First-principles data

* triclinic La$_4$Ti$_5$Te$_3$O$_{24}$ (space group No. 1), neutral Ti vacancy (V$_{\mathrm{Ti}}$) (site 1 of 5), 36-atom cell: GGA-PBE average outward relaxation of the first-neighbor shell around the defect 0.231 angstrom, maximum displacement of a host atom from its unrelaxed position 0.581 angstrom
* hexagonal Ag$_3$Li$_3$Ga$_2$ (space group No. 187), neutral Ga vacancy (V$_{\mathrm{Ga}}$) (site 1 of 2), 24-atom cell: GGA-PBEsol average outward relaxation of the first-neighbor shell around the defect -0.021 angstrom, maximum displacement of a host atom from its unrelaxed position 0.078 angstrom
* triclinic PbCdTe$_2$ (space group No. 1), neutral Cd antisite on the Te site (Cd$_{\mathrm{Te}}$) (site 1 of 6), 24-atom cell: GGA-PBEsol average outward relaxation of the first-neighbor shell around the defect -0.006 angstrom, maximum displacement of a host atom from its unrelaxed position 0.245 angstrom
* Zn2Hg2S3Se (space group Pmm2), neutral S-on-Se antisite, 32-atom cell: GGA-PBE average outward relaxation of the first-neighbor shell around the defect -0.086 angstrom, maximum displacement of a host atom from its unrelaxed position 0.105 angstrom
* β-tin-type InSb (space group I-4m2), neutral In vacancy, 32-atom cell: GGA-PBEsol average outward relaxation of the first-neighbor shell around the defect -0.090 angstrom, maximum displacement of a host atom from its unrelaxed position 0.255 angstrom
* rhombohedral Ti$_4$CN$_3$ (space group No. 166), neutral Ti vacancy (V$_{\mathrm{Ti}}$) (next to 3 C and 3 N), 32-atom cell: GGA-PBEsol average outward relaxation of the first-neighbor shell around the defect 0.059 angstrom, maximum displacement of a host atom from its unrelaxed position 0.086 angstrom
* monoclinic Ti$_2$Sn$_2$S$_7$Te (space group No. 6), neutral S antisite on the Sn site (S$_{\mathrm{Sn}}$) (site 2 of 2), 24-atom cell: PBE+D3(BJ) average outward relaxation of the first-neighbor shell around the defect -0.099 angstrom, maximum displacement of a host atom from its unrelaxed position 0.128 angstrom
* β-Mg$_2$P$_2$O$_7$, neutral Mg vacancy (V$_{\mathrm{Mg}}$), 33-atom cell: GGA-PBEsol average outward relaxation of the first-neighbor shell around the defect 0.383 angstrom, maximum displacement of a host atom from its unrelaxed position 0.764 angstrom
* cubic Ti$_4$Co$_7$Ge$_6$ (space group No. 229), neutral Ge antisite on the Co site (Ge$_{\mathrm{Co}}$) (4-fold site), 34-atom cell: GGA-PBEsol average outward relaxation of the first-neighbor shell around the defect 0.154 angstrom, maximum displacement of a host atom from its unrelaxed position 0.155 angstrom
* monoclinic Ge$_2$STe (space group No. 8), neutral Ge vacancy (V$_{\mathrm{Ge}}$) (site 1 of 2), 36-atom cell: LDA average outward relaxation of the first-neighbor shell around the defect 0.098 angstrom, maximum displacement of a host atom from its unrelaxed position 0.351 angstrom
* A15 Cr3Pt (space group Pm-3n), neutral Cr-on-Pt antisite, 32-atom cell: GGA-PBEsol average outward relaxation of the first-neighbor shell around the defect -0.077 angstrom, maximum displacement of a host atom from its unrelaxed position 0.083 angstrom
* WMoO6 (space group Pm), neutral O vacancy (site 6 of 6), 32-atom cell: rVV10 average outward relaxation of the first-neighbor shell around the defect 0.487 angstrom, maximum displacement of a host atom from its unrelaxed position 0.514 angstrom
* tetragonal Hf$_2$Si$_2$PI (space group No. 99), neutral Hf vacancy (V$_{\mathrm{Hf}}$) (next to 4 P and 4 Si), 24-atom cell: GGA-PBE average outward relaxation of the first-neighbor shell around the defect -0.078 angstrom, maximum displacement of a host atom from its unrelaxed position 0.169 angstrom
* orthorhombic Sc$_2$InN$_3$ (space group No. 71), neutral Sc antisite on the In site (Sc$_{\mathrm{In}}$), 30-atom cell: GGA-PBE average outward relaxation of the first-neighbor shell around the defect -0.062 angstrom, maximum displacement of a host atom from its unrelaxed position 0.084 angstrom
* hexagonal In$_3$N$_2$As (space group No. 186), neutral As vacancy (V$_{\mathrm{As}}$), 36-atom cell: GGA-PBE average outward relaxation of the first-neighbor shell around the defect -0.279 angstrom, maximum displacement of a host atom from its unrelaxed position 0.397 angstrom
* orthorhombic CsAg$_2$I$_3$ (space group No. 63), neutral I antisite on the Ag site (I$_{\mathrm{Ag}}$), 24-atom cell: GGA-PBEsol average outward relaxation of the first-neighbor shell around the defect 0.147 angstrom, maximum displacement of a host atom from its unrelaxed position 0.515 angstrom
* monoclinic Cu$_3$In$_2$AlO$_6$ (space group No. 12), neutral O vacancy (V$_{\mathrm{O}}$) (next to 2 Al, 1 Cu and 1 In), 36-atom cell: GGA-PBE average outward relaxation of the first-neighbor shell around the defect -0.053 angstrom, maximum displacement of a host atom from its unrelaxed position 0.711 angstrom
* trigonal La$_2$O$_2$Se (space group No. 164), neutral O vacancy (V$_{\mathrm{O}}$), 30-atom cell: GGA-PBEsol average outward relaxation of the first-neighbor shell around the defect 0.107 angstrom, maximum displacement of a host atom from its unrelaxed position 0.113 angstrom
* rhombohedral CdInAlO$_4$ (space group No. 160), neutral O vacancy (V$_{\mathrm{O}}$) (site 1 of 4), 28-atom cell: GGA-PBE average outward relaxation of the first-neighbor shell around the defect -0.089 angstrom, maximum displacement of a host atom from its unrelaxed position 0.371 angstrom
* rhombohedral Ge$_9$Sn (space group No. 160), neutral Ge vacancy (V$_{\mathrm{Ge}}$) (site 5 of 9), 30-atom cell: GGA-PBEsol average outward relaxation of the first-neighbor shell around the defect -0.373 angstrom, maximum displacement of a host atom from its unrelaxed position 0.543 angstrom
* monoclinic BiSb$_3$Se$_3$Te$_3$ (space group No. 8), neutral Se vacancy (V$_{\mathrm{Se}}$) (next to 3 Sb), 30-atom cell: rev-vdW-DF2 average outward relaxation of the first-neighbor shell around the defect -0.086 angstrom, maximum displacement of a host atom from its unrelaxed position 0.111 angstrom
* monoclinic ZrTiO$_4$ (space group No. 13), neutral Ti vacancy (V$_{\mathrm{Ti}}$), 36-atom cell: GGA-PBEsol average outward relaxation of the first-neighbor shell around the defect 0.210 angstrom, maximum displacement of a host atom from its unrelaxed position 0.631 angstrom
* Ta5Si3 (space group Fmmm), neutral Ta-on-Si antisite (10-fold site), 32-atom cell: LDA average outward relaxation of the first-neighbor shell around the defect 0.043 angstrom, maximum displacement of a host atom from its unrelaxed position 0.056 angstrom
* Si2CGe (space group Cm), neutral Ge-on-Si antisite (site 4 of 6), 36-atom cell: GGA-PBEsol average outward relaxation of the first-neighbor shell around the defect 0.047 angstrom, maximum displacement of a host atom from its unrelaxed position 0.103 angstrom
* diamond-cubic Ge (space group No. 227), neutral vacancy (V$_{\mathrm{Ge}}$), 32-atom cell: GGA-PBEsol average outward relaxation of the first-neighbor shell around the defect -0.422 angstrom, maximum displacement of a host atom from its unrelaxed position 0.422 angstrom
* orthorhombic YAlO$_3$ (space group No. 74), neutral Y vacancy (V$_{\mathrm{Y}}$), 40-atom cell: r²SCAN average outward relaxation of the first-neighbor shell around the defect 0.127 angstrom, maximum displacement of a host atom from its unrelaxed position 0.159 angstrom
* hexagonal AgAl (space group No. 187), neutral Al antisite on the Ag site (Al$_{\mathrm{Ag}}$), 36-atom cell: LDA average outward relaxation of the first-neighbor shell around the defect 0.000 angstrom, maximum displacement of a host atom from its unrelaxed position 0.022 angstrom
* trigonal Cd$_6$S$_3$SeTe$_2$ (space group No. 156), neutral S vacancy (V$_{\mathrm{S}}$) (site 3 of 3), 36-atom cell: LDA average outward relaxation of the first-neighbor shell around the defect -0.365 angstrom, maximum displacement of a host atom from its unrelaxed position 0.890 angstrom
* WSSe (space group P-6m2), neutral S vacancy (site 1 of 2), 48-atom cell: r²SCAN+D3(BJ) average outward relaxation of the first-neighbor shell around the defect -0.051 angstrom, maximum displacement of a host atom from its unrelaxed position 0.054 angstrom
* MgZn2S2Se (space group P3m1), neutral Se-on-Mg antisite, under +1.5% of biaxial strain in the (0001) plane (on the ordered crystal's own axes), 24-atom cell: GGA-PBE average outward relaxation of the first-neighbor shell around the defect 0.128 angstrom, maximum displacement of a host atom from its unrelaxed position 0.169 angstrom
* Zr2VN3 (space group P-3m1), neutral Zr-on-V antisite, 24-atom cell: GGA-PBEsol (remark: doubtful) average outward relaxation of the first-neighbor shell around the defect 0.066 angstrom, maximum displacement of a host atom from its unrelaxed position 0.069 angstrom
* monoclinic TaSnS$_4$ (space group No. 10), neutral Ta antisite on the Sn site (Ta$_{\mathrm{Sn}}$), 24-atom cell: PBE+D3(BJ) average outward relaxation of the first-neighbor shell around the defect -0.144 angstrom, maximum displacement of a host atom from its unrelaxed position 0.176 angstrom